Calculated properties

Ba4AgGa5Se12 (space group P-4); r2SCAN+rVV10; 4d-projected electron count per Ag site in the occupied bands: 9.8; mean energy of the filled silver 4d states measured from the valence band edge: -3.82 eV; 5p-projected electron count per Ba site in the occupied bands: 6.0; mean energy of the filled barium 5p states measured from the valence band edge: -12.67 eV; 4s-projected electron count per Ga site in the occupied bands: 1.0; mean energy of the filled gallium 4s states measured from the valence band edge: -7.29 eV
PdCoBaSb2 (space group P4/nmm); DFT (r2SCAN); 5p-projected electron count per Ba site in the occupied bands: 6.0; barium 5p band centre (filled states only, Fermi level at zero): -13.50 eV; 3d-projected electron count per Co site in the occupied bands: 7.8; cobalt 3d band centre (filled states only, Fermi level at zero): -2.29 eV; 4d-projected electron count per Pd site in the occupied bands: 9.4; palladium 4d band centre (filled states only, Fermi level at zero): -3.26 eV
Zr3CrIn3S8 (space group P2_1/m); DFT (r2SCAN); 3p-projected electron count per S site in the occupied bands: 4.6; sulfur 3p band centre (filled states only, Fermi level at zero): -4.17 eV
NaPuBe2H8 (space group P-3); DFT (r2SCAN); 6d-projected electron count per Pu site in the occupied bands: 2.0; plutonium 6d band centre (filled states only, Fermi level at zero): -5.21 eV; 5f-projected electron count per Pu site in the occupied bands: 5.4; plutonium 5f band centre (filled states only, Fermi level at zero): -1.62 eV; 1s-projected electron count per H site in the occupied bands: 1.1; hydrogen 1s band centre (filled states only, Fermi level at zero): -4.94 eV